OH-terminated amorphous SiO2 (4.1 OH nm⁻²), I atom (in a molecule with no bond to the surface; bonded to C; accepting 2 H bonds from O) of intact adsorbed EtI, adsorbed at an areal density of 0.69/nm²
functional: HSE06 ΔSCF on r2SCAN+rVV10 geometries
remark: not checked against measurements; one small patch, and a learned potential made the glass; the surface is metastable, as it has a lower form
core-level I 3d5/2 binding-energy shift (relative to I bonded to C in gaseous EtI): -0.22 eV

OH-terminated amorphous Al2O3 (7.2 OH nm⁻²), I atom (bonded to Ti; accepting an H bond from O; one of 3 alike) of intact adsorbed TiI4, adsorbed at an areal density of 0.90/nm²
functional: r2SCAN ΔSCF on r2SCAN+rVV10 geometries
remark: not checked against measurements; one small patch, and a learned potential made the glass; the surface is metastable, as it has a lower form; partly dissociated, with a bond stretched by over 18%; a bond of the surface opens
core-level I 3d5/2 binding-energy shift (relative to I bonded to Ti in gaseous titanium tetraiodide): -2.27 eV
initial-state part of the I 3d5/2 shift (relative to I bonded to Ti in gaseous titanium tetraiodide): -1.43 eV
final-state (screening) part of the I 3d5/2 shift (relative to I bonded to Ti in gaseous titanium tetraiodide): -0.84 eV

adsorbate-free Ru (0001) facet, I atom (bonded to Hf, and to 2 Ru of the surface; one of 2 alike) of intact adsorbed HfI4, adsorbed at an areal density of 0.99/nm²
functional: RPBE ΔSCF on r2SCAN+rVV10 geometries
remark: not checked against measurements; partly dissociated, with a bond stretched by over 18%
core-level I 3d5/2 binding-energy shift (relative to I bonded to Hf in gaseous HfI4, after adding the adsorbate-free surface's work function): -1.22 eV

adsorbate-free Cu (111) facet, I atom (bonded to 3 Cu of the surface) of reacted SiH2I2 (split into H2ISi (on Cu) and I (on Cu)), adsorbed at an areal density of 1.14/nm²
functional: PBEsol ΔSCF on r2SCAN+rVV10 geometries
remark: not checked against measurements; other products may be lower
core-level I 3d5/2 binding-energy shift (relative to I bonded to Si in gaseous SiH2I2, after adding the adsorbate-free surface's work function): -2.28 eV

bare Si(100) slab with p(2×2) dimer buckling, I atom (bonded to Si of the surface) of reacted SiH2I2 (split into H2ISi (on Si) and I (on Si)), adsorbed at an areal density of 0.85/nm²
functional: r2SCAN ΔSCF on r2SCAN+rVV10 geometries
remark: not checked against measurements; other products may be lower
core-level I 3d5/2 binding-energy shift (relative to I bonded to Si in gaseous SiH2I2): -1.94 eV
initial-state part of the I 3d5/2 shift (relative to I bonded to Si in gaseous SiH2I2): 0.07 eV
final-state (screening) part of the I 3d5/2 shift (relative to I bonded to Si in gaseous SiH2I2): -2.01 eV

OH-terminated m-HfO2(-111) (terminal OH: 2.3 nm⁻², bridging OH: 2.3 nm⁻²), I atom (bonded to Hf of the surface; accepting an H bond from O) of reacted HI (split into I (on Hf) and H (on O)), adsorbed at an areal density of 0.76/nm²
functional: HSE06 ΔSCF on r2SCAN+rVV10 geometries
remark: not checked against measurements; other products may be lower
core-level I 3d5/2 binding-energy shift (relative to I bonded to H in gaseous HI): -3.91 eV